the gas-phase reaction AlH2(NEtMe) → AlH3 + MeN=CHMe was studied in PBE0-D3(BJ), where its magnitude of the imaginary frequency at the transition state equals 527 cm⁻¹, its breaking C-H bond length in the transition state equals 1.823 Å, its breaking Al-N bond length in the transition state equals 1.983 Å and its r‡(Al···H), forming equals 1.691 Å. Within a collision-limit estimate on ωB97M(2)//PBE0-D3(BJ), the gas-phase reaction HfCp2Cl2 → HfCpCl2 + Cp (remark: not checked against measurements) is found to have an upper bound on log10(k∞/s⁻¹) at 200 °C of -23.4, an upper bound on log10(k∞/s⁻¹) at 300 °C of -15.7 and an upper bound on log10(k∞/s⁻¹) at 400 °C of -10.3. a single gas-phase pair of neutral I and Re atoms (lowest-energy state found, separate α and β spatial orbitals) was studied in scalar-relativistic LDA (remark: unlike r2SCAN's), where its net number of unpaired spins at a separation of 0.6 Å equals 2 and its net number of unpaired spins at a separation of 2.4 Å equals 4. (O₂)_i in a-InZnO (In:Zn = 1:3) (next to a void, where at charge 0 it settles as triplet-state O₂, both O atoms lacking metal bonds, Fermi level at the bottom of the conduction band, O₂ gas as the reference state) was studied in r2SCAN (remark: a learned potential made the glass; not checked against measurements, and a related check on crystals missed; without dispersion; one site in one model; in a larger cell the conduction band may take its electrons), where its formation energy of the defect in the -1 charge state equals 0.82 eV and its formation energy of the defect in the -2 charge state equals 0.65 eV. Within RPBE, the bcc Mo(110) / D513 Pd2Al3(11-20) junction (from bottom to top, interface supercell of 11:2 surface cells, strain no more than 0.6%, close-packed rows 8° off those of the crystal before) (remark: the same calculation in r2SCAN missed its lab check; an idealized interface) is found to have a Wad (Pd₂Al₃ on Mo) of 2.73 J/m². one He atom on free-standing pristine monolayer 1T-HfS2 (at the transition state for passing through) was studied in r2SCAN+rVV10 (remark: bonds of the sheet break open), where its highest harmonic normal-mode frequency of the guest with all host atoms fixed equals 756 cm⁻¹, its frozen-sheet ν̃_harm of the 2nd highest guest mode equals 587 cm⁻¹ and its real wavenumber along the path with the sheet held still equals 191 cm-1. the aqueous reaction Hf(OH)₃-OSi(OH)₃ + HF (Hf–O cleavage, Hf silicate cluster model) (3 extra explicit H2O, [etchant] = 1 M, incoming ligand coordinates to the metal first) was studied in ωB97M-V/SMD//B3LYP-D4 (remark: this method missed its lab check; includes the metal's uptake of water; the metal may hold too few waters; forms with a further bridge, which can be much lower, were left out), where its E_elec(PC) rel. to isolated reactants equals -145.4 kJ mol⁻¹. Within r2SCAN+rVV10 on r2SCAN geometries, Sn dissolved interstitially in amorphous silicon nitride SiN:H with 20% H (q = +2, EF = Eg/2 above the VBM, average of the lowest-energy sites of all cells) (remark: not checked against measurements; the glass is a bond-switching model; the guest binds to a flaw of the glass in some cells) is found to have a solution energy referenced to bulk Sn of 2.55 eV and an E_sol (ref. free Sn atom) of -0.84 eV. bond scission in CH₃NH* yielding CH₂NH* + H* on Si-terminated TiSi(210) (axes chosen so that b < c < a) was studied in RPBE//rev-vdW-DF2 (remark: not checked against measurements), where its reaction energy relative to isolated adsorbed species, without coadsorbate interactions equals 0.71 eV. Within rev-vdW-DF2, Mo(NH₂)Br₄* on the Mo/N-terminated β-Mo₂N(001) surface is found to have a net QTAIM charge on the adsorbate of -1.18 e, a ΔΦ_ads at an area of 1.08 nm² per adsorbate of 1.10 eV and a highest harmonic wavenumber of the adsorbate of 3398 cm⁻¹. Within r2SCAN+rVV10, (ethylcyclopentadienyl)(pyrrolyl)ruthenium adsorbed on a-Ta₂O₅ with a surface OH coverage of 4.7 per nm² (1.27 nm² periodic slab model) (remark: not checked against measurements; one patch of a glass that a learned potential made; the slab has a lower form) is found to have an adsorption energy for molecular (undissociated) adsorption, negative if favorable of -1.96 eV. Within rev-vdW-DF2, SiF₂CH₃(ads) → SiFCH₃(ads) + F(ads) on Ni-terminated δ-Ni₂Si(100) (axes b < a < c) is found to have a Si-F bond length in the transition state (breaking bond) of 2.21 Å, an imaginary frequency of the transition state (magnitude, rigid slab) of 168 cm⁻¹, a net Bader charge of the adsorbate at the transition state of -0.34 e and a ZPE correction to Ea,fwd of -0.03 eV. the gas-phase electron-impact dissociative ionization e + CoCl(CO)₂ → Co(CO)₂⁺ + Cl + 2e was studied in B2GP-PLYP-D3(BJ)//ωB97X-D3(BJ) (remark: not checked against measurements), where its thermochemical threshold at 0 K equals 10.71 eV. the reaction Ti(CH3CH(CH3)O)2(NH)* → Ti(CH3CH(CH3)OH)(CH3CH(CH3)O)N* on N/Ti-terminated TiN(100) was studied in harmonic transition-state theory on optB88-vdW//rev-vdW-DF2 (remark: the same calculation in rev-vdW-DF2 missed its lab check on barriers), where its lg(k_fwd/s⁻¹) at 200 °C equals -7.8, its lg(k_fwd/s⁻¹) at 300 °C equals -4.3, its lg(k_fwd/s⁻¹) at 400 °C equals -1.9 and its log10 kr (s⁻¹) for the reverse reaction at 300 °C equals 10.6. Within LC-ωPBE-D3(BJ)/SMD//B3LYP-D4 with no outer waters, the aqueous conversion of [Ni(C6H8N3O2)(H2O)3]⁺ (octahedral, triplet, ligand bound by 1 amine N, 1 carboxyl O and 1 ring N, protonated at ring N) to [Ni(C6H8N3O2)(H2O)2]⁺ (square pyramidal, triplet, ligand bound by 1 amine N, 1 carboxyl O and 1 ring N, protonated at ring N) (balanced by liquid water; ligand, in any protonation state: L-histidinate) (remark: not checked against measurements) is found to have a ΔG° at 25 °C of 16.8 kJ mol⁻¹. Within r2SCAN + transition-state theory with a kT/h prefactor, a regular O atom near the interface of amorphous Al2O3 on amorphous In3GaZn2O8 (1.4 Å into the amorphous Al2O3 from interface 2, total charge +1, reaction: O-H → H on another O, sought towards the channel's middle) (remark: one path at one site in one model; may include a change elsewhere in the stack; not checked against measurements) is found to have a log10 of the forward rate constant (s⁻¹) from the ZPE-corrected barrier at 125 °C of 4.2, a log10 of the forward rate constant (s⁻¹) from the ZPE-corrected barrier at 400 °C of 8.0, a common logarithm of the zero-point-corrected back-reaction rate in s⁻¹ at 125 °C of -12.4 and a common logarithm of the zero-point-corrected back-reaction rate in s⁻¹ at 400 °C of -1.8. Within transition-state theory on r2SCAN+rVV10 (no better than guessing on published processes), the initial uptake of MoO2Cl2 after the inhibitor pyridine (100 Pa; a full layer wherever it stays) on pristine Mo(110) against hydroxylated m-ZrO₂(-111) carrying 4.5 μ-OH per nm² (precursor pressure of 10 Pa) (remark: this method missed its lab check on sticking probabilities; first steps on ideal surfaces, not a film's selectivity; this approach missed its lab check on selectivity; uptake on Mo(110) is rough; uptake on ZrO2 may be too high) is found to have an orders of magnitude by which uptake on Mo(110) is faster than on ZrO₂ at 250 °C of 0.0, an orders of magnitude by which uptake on Mo(110) is faster than on ZrO₂ at 400 °C of -0.1 and an orders of magnitude by which uptake on Mo(110) is faster than on ZrO₂ at 550 °C of -0.4. Within HSE06 (partly with r2SCAN force constants) + T-matrix and Boltzmann transport, Fe on C's site in 4H-SiC (space group P63mc) (4H polytype, quasi-cubic (k) C site, charge +2, 2 unpaired electrons, Fe relaxed off the site, no free-carrier scattering, 1e20 defects/cm³, averaged over directions) (remark: the same calculation in r2SCAN missed its lab check on dopants that give free carriers; the defect's scattering is probably a little low; leaves out scattering by the defect's spin or reorientation; may not be converged in the phonon mesh; from a small supercell, whose images affect the defect strongly) is found to have a phonon thermal conductivity at room temperature with defect-induced force-constant changes but no mass difference of 223 W/m·K. [Ce(SO₄)₂(H₂O)₅] in water (capped square antiprismatic, singlet, ligand bound by 4 sulfuryl O; ligand, in any protonation state: sulfate) was studied in B3LYP-D4/C-PCM with 12 explicit outer waters, where its mean bond length from Ce to the ligand's sulfuryl O equals 2.414 Å, its ⟨r(Ce–OH2)⟩ equals 2.484 Å, its count of donated hydrogen bonds to outer-sphere water equals 8 and its number of H-bonds accepted by the solute from the outer waters equals 6. Within r2SCAN+rVV10//rev-vdW-DF2, flake-C10 adsorbed on Ru(10-15) (flake-C10: two fused rings of six bare carbon atoms) (remark: the same calculation in rev-vdW-DF2 missed its lab check) is found to have an energy of formation from CH₄(g) and H₂(g) of 16.39 eV. Ti on the Rh site (Ti_Rh) in rhodium aluminide (space group Pm-3m) was studied in PBEsol + defect scattering theory (remark: not checked against measurements; it's magnetic in only some functionals), where its Δρ0/c in the dilute limit equals 33.2 μΩ cm per at.%. An O atom (bonded to 4 In; 3.68 Å from the defect) at an O vacancy holding one H (charge +1; as H on metal; the missing O was bonded to 4 In; nearest metals In at 2.2 Å, In at 2.2 Å, In at 2.3 Å, In at 2.3 Å and In at 3.4 Å) in amorphous In-Ga-Zn oxide (In:Ga:Zn = 10:1:1) was studied in r2SCAN (remark: not checked against measurements; a learned potential made the glass; without the cell's charged background, about 0.2 eV higher per unit of positive charge; with the core hole its sign may differ), where its initial-state contribution to the O 1s binding energy shift from the average over O atoms in the defect-free film equals -0.18 eV and its initial-state contribution to the O 1s binding energy shift, referenced to the same atom with no defect present equals -0.14 eV. Zn₁₃Co (space group C2/m) (r2SCAN-optimized geometry, lattice parameters a > b > c) was studied in LAK, where its average carrier speed at the Fermi level equals 9.46 ×10⁵ m/s. Within LC-ωPBE-D3(BJ)/SMD//B3LYP-D4, aqueous Si–O hydrolysis (cluster: Si(OH)₂F-OSiH₃, model for: SiO₂, reagent: H2O, assisting species: HF) (microsolvated by 3 extra waters, 1 mol/L etchant, associative route) (remark: this method missed its lab check; in ωB97M-V/SMD it lies below a neighboring minimum, so is no barrier from that side) is found to have a TS2 free energy referenced to the free reactants (H-transfer step, T = 25 °C) of 55.7 kJ mol⁻¹.